Computed values

rev-vdW-DF2 predicts that the reaction CCC* → C2* + C* on Ru(10-15) (remark: this method missed its lab check) has an activation energy from the adsorbed reactant of 0.94 eV.